Simulation summary

Within PET-MAD-S 1.6 (machine-learned potential), Mg3RhAg2 in P4/mmm is found to have a formation energy of -0.35 eV per atom.
Within r²SCAN+SOC, a (110) slab of GaPdZr$_{2}$ in P4/mmm (film 6.4 angstroms in thickness) is found to have an E$_{vac}$ − E$_{F}$ of 3.96 eV.
The point defect $\mathrm{Ni_{Pt}}$ in InPt$_{2}$MgBa in I$\bar{4}$m2 (10% Ni doping) was studied in hybrid DFT (HSE06), where its D(E) averaged from about 0.4 eV below to about 0.4 eV above E$_{F}$ equals 0.416 states/eV per atom.
P substituting for O (site 2 of 3) in clinopyroxene MgGeO3 in C2/c (1 in 24) was studied in DFT (PBEsol), where its energy of substitution equals 6.42 eV.
AgMgBa in Pnma was studied in MACE-MPA-0 (machine-learned potential), where its bulk elastic modulus equals 19 GPa.
The point defect $\mathrm{V_{Nb}}$ (q = 0) (13-fold site) in Nb$_{2}$Te in P4/nmm (supercell size: 24 atoms) was studied in r²SCAN+D3(BJ), where its D(E) averaged from about 0.4 eV below to about 0.4 eV above E$_{F}$ equals 0.581 states/eV per atom.
Within MEAM (force field), Cr5Fe3 in Cmmm is found to have a shear modulus (VRH average) of 102.2 GPa, a Hill-averaged Young's modulus of 258.9 GPa, a polycrystalline Poisson's ratio ν (Hill average) of 0.267, a polycrystalline longitudinal elastic wave velocity v$_{l}$ of 6.558 km s⁻¹, a polycrystalline transverse sound velocity of 3.698 km s⁻¹ and an elastic Debye temperature θ$_{D}$ of 536.8 K.
Within DFT (PBEsol), a (110) slab of CuNiYMg in F$\bar{4}$3m (film 6.9 angstroms in thickness) is found to have an E$_{vac}$ − E$_{F}$ of 3.42 eV.
Ta5Mo in C2/m was studied in hybrid DFT (HSE06), where its D(E) averaged from about 0.4 eV below to about 0.4 eV above E$_{F}$ equals 0.825 states/eV per atom.
The point defect $\mathrm{Ag_{Cu}}$ in CuRh$_{3}$ in I4/mmm (10% Ag doping) was studied in hybrid DFT (HSE06), where its D(E) averaged from about 0.4 eV below to about 0.4 eV above E$_{F}$ equals 0.872 states/eV per atom.
The (100) surface of In4GaAsSb4 in I-4m2 (4.5 Å film) was studied in hybrid DFT (HSE06), where its calculated band gap equals 1.40 eV.
PdZrSi in P$\bar{6}$2m was studied in DFT (PBEsol), where its C$_{33}$ equals 253.5 GPa, its C$_{44}$ equals 114.1 GPa, its polycrystalline Poisson's ratio ν (Hill average) equals 0.296, its polycrystalline longitudinal elastic wave velocity v$_{l}$ equals 6.062 km s⁻¹, its polycrystalline transverse sound velocity equals 3.266 km s⁻¹ and its elastic Debye temperature θ$_{D}$ equals 429.7 K.
Within PET-MAD-S 1.6 (machine-learned potential), the (100) surface of In4GaP4As in I-4m2 (6.2 Å film) is found to have a surface formation energy of 0.76 J m-2.
Within optB86b-vdW, MoSiGe in P3212 is found to have a mean atomic volume of 14.4 Å^3/atom.
A (001) slab of Zn$_{2}$Y$_{3}$Si$_{4}$ in C2/m (film 15.7 angstroms in thickness) was studied in DFT (r2SCAN), where its E$_{vac}$ − E$_{F}$ equals 4.29 eV.
The (010) surface of ScIn3S6 in P21/m (3.8 Å film) was studied in PET-OMat-S (machine-learned potential), where its surface formation energy equals 0.12 J m-2.